Computed values

Q: What does r2SCAN give for a Si-on-Ga substitution (Si_Ga) in Y2PdGa [#123] (1 in 8)?
A: The unit cell dimension a is 3.503 angstrom, the lattice constant c is 7.202 angstrom, the ⟨dNN⟩ (dopant site, 8-fold coordination) is 3.057 angstrom and the relative change in volume per atom is -0.289 %.

Task: estimate the PBEsol result for an Ir-on-Cu substitution (Ir_Cu) in chalcopyrite CuInS2 (1 in 8).
Answer: substitution energy 2.61 eV

Q: What does r2SCAN+SOC give for AgAl [#42]?
A: The D(E) averaged from about 0.4 eV below to about 0.4 eV above EF is 0.338 states/eV per atom.

Task: estimate the r2SCAN result for YGa4Al [Pmma].
Answer: lattice parameter b 4.083 angstrom and lattice constant c 8.843 angstrom

Task: estimate the r2SCAN result for the neutral Li self-interstitial (Li_i) in Li2AgBiCl6 [#146] (30-atom cell).
Answer: cell spin magnetic moment 1 μ_B and max. atomic spin moment ms 0.397 μ_B

Q: What does PBEsol+DMFT give for the (101) surface of ZrTiAg [#129] (9.7 Å film)?
A: The largest paramagnetic-state d-shell local moment at long times is 0.575 μ_B, the maximum instantaneous local moment of a d shell is 1.768 μ_B and the mass enhancement m*/m is 1.176.

Task: estimate the PBEsol result for the (001) surface of BaAgVTe3 [#11] (9.5 Å film).
Answer: net magnetic moment μ 0.33 Bohr magnetons per atom

Q: What does PBEsol give for Cu substituting for Pt in Ru5Pt4 [I4/mmm] (1 in 12)?
A: The D(E) averaged from about 0.4 eV below to about 0.4 eV above EF is 0.987 states/eV per atom.

Task: estimate the SCAN result for an Os-on-Fe substitution (Os_Fe) in ScFeAl5 [#123] (1 in 4) (remark: doubtful: it includes the strain energy of another functional's geometry).
Answer: substitution energy -1.00 eV

Q: What does rev-vdW-DF2 give for the (001) surface of Ti2NbSi6 [C222] (6.6 Å film)?
A: The E_vac − EF is 4.07 eV.

Task: estimate the r2SCAN result for a Ge-on-Si substitution (Ge_Si) (10-fold site) in Ti5Si3 [#140] (1 in 12).
Answer: D(E) averaged from about 0.4 eV below to about 0.4 eV above EF 0.995 states/eV per atom

Q: What does PET-OMAD-S (machine-learned potential) give for a neutral Y monovacancy (V_Y) (next to 5 As and 1 Sb) in Y4As3Sb [#65] (32-atom cell, from the pure elements)?
A: The defect formation enthalpy ΔHf is 5.63 eV.

Q: What does r2SCAN+D3(BJ) give for PdGeSe4 [#10]?
A: The volume is 22.3 A^3/atom.

Task: estimate the PET-OMat-S (machine-learned potential) result for a Sn-on-Tl substitution (Sn_Tl) in Na2AgTlF6 [#146] (1 in 4).
Answer: substitution energy -2.70 eV

Task: estimate the PBEsol+DMFT result for a Mo-on-Pt substitution (Mo_Pt) in half-Heusler TiPtGe [#216] (1 in 8).
Answer: largest paramagnetic-state d-shell local moment at long times 0.341 μ_B and maximum instantaneous local moment of a d shell 1.757 μ_B

Q: What does PBEsol give for the (100) surface of Mn2Pd6Ag [#12] (8.2 Å film) (remark: not the ground state)?
A: The computed VBM–CBM gap is 0.00 eV.